At the HSE06+D3 level, a sheet of AsSe2 (C2/m) (3 layers) shows an electron affinity of 3.92 eV. At the PBEsol level, a (010) slab of AgInSe2 (#33) (d_slab = 4.3 Å) shows an electron affinity of 3.94 eV. According to LDA, a (010) slab of Ba2O6SrW (#12) (d_slab = 12.0 Å) has an electron affinity of 2.44 eV. At the PBEsol+U level, the (0001) surface of Ho2O3 (P-3m1) (11.5 Å film) (remark: not the ground state) shows an electron affinity of 2.50 eV. According to r2SCAN, a (100) slab of Ag2AlBO4 (#82) (d_slab = 7.2 Å) has an electron affinity of 4.20 eV. According to r2SCAN, the (100) surface of Pb3SSeTe (C2/m) (19.5 Å film) has an electron affinity of 3.86 eV. According to HISS, a (100) slab of α-O5V2 (#59) (d_slab = 8.8 Å) has an electron affinity of 5.18 eV. When O5V2 (Pmmn) is measured, the electron affinity is 6.46 eV. According to HSE06, a (100) slab of ordered Cd0.4Zn0.6Se (#119) (d_slab = 6.1 Å) has an electron affinity of 3.65 eV. At the HISS level, a (11-20) slab of O3PbSn (#167) (d_slab = 5.8 Å) shows an electron affinity of 1.34 eV. According to r2SCAN, the (11-20) surface of InGa2AlP4 (P3m1) (7.8 Å film) has an electron affinity of 3.74 eV. At the MS2 level, a (100) slab of N5Sc4Y (#87) (d_slab = 14.4 Å) shows an electron affinity of 2.98 eV. According to LDA, a (100) slab of Al4As2GaSb3 (#119) (d_slab = 4.2 Å) has an electron affinity of 4.20 eV. According to rVV10, a nanosheet of CrS2 (#160) (3-layer-thick film) (remark: doubtful) has an electron affinity of 5.25 eV. According to BLYP, bromine substituting for iodine (site 2 of 2) in a sheet of Bi2I2SSe (sublattice concentration 1/12) (remark: doubtful) has an electron affinity of 4.15 eV. According to PBEsol, a (010) slab of Cl2K (#12) (d_slab = 8.7 Å) has an electron affinity of 4.23 eV. According to HSE12, a (010) slab of ordered InP0.5As0.5 (#8) (d_slab = 8.5 Å) has an electron affinity of 3.68 eV. According to r2SCAN, a (311) slab of fluorite CaF2 (d_slab = 16.3 Å) has an electron affinity of 1.06 eV. According to HSE06, a (001) slab of Ba2CoN2 (#139) (d_slab = 12.7 Å) (remark: doubtful) has an electron affinity of 0.90 eV. At the LDA level, the (11-20) surface of wurtzite AlP (P63mc) (7.7 Å film) shows an electron affinity of 4.12 eV. According to TASK, a nanosheet of 14H-I2Pb (3-layer-thick film) has an electron affinity of 2.87 eV. At the HSE06 level, a (100) slab of AgAl2CuS4 (#121) (d_slab = 5.3 Å) shows an electron affinity of 4.75 eV. At the LDA level, a nanosheet of Se6Sn2Zr shows an electron affinity of 6.05 eV. According to r2SCAN, a (11-20) slab of Cd2HgS3 (#156) (d_slab = 4.1 Å) has an electron affinity of 3.94 eV. At the HSE06 level, a (110) slab of B2CS (#122) (d_slab = 8.8 Å) shows an electron affinity of 3.93 eV. At the r2SCAN level, S substituting for Br in a sheet of CdMn2Br6 (1 in 24) shows an electron affinity of 6.05 eV. According to rVV10, a nanosheet of I2Se2Zr (#12) (2-layer-thick film) has an electron affinity of 4.66 eV. At the r2SCAN level, a (001) slab of O4SbSc (#14) (d_slab = 5.3 Å) shows an electron affinity of 4.40 eV. According to r2SCAN, the (001) surface of K2SnBr4 (C2/m) (15.7 Å film) has an electron affinity of 2.55 eV. At the r2SCAN level, a (010) slab of BaO6V2 (#14) (d_slab = 7.9 Å) shows an electron affinity of 3.91 eV. According to vdW-DF-cx, a (100) slab of HfO4W (#129) (d_slab = 3.5 Å) (remark: doubtful: the cells may differ in a second way, such as a distortion that only some of them made, so their differences needn't come from the stated change) has an electron affinity of 3.51 eV. At the r2SCAN+D3(BJ)-ATM+SOC level, a (100) slab of B2C2Sr (#127) (d_slab = 8.1 Å) shows an electron affinity of 3.19 eV. According to MGGAC, a nanosheet of HgPoSe2 (#12) (3-layer-thick film) has an electron affinity of 4.20 eV.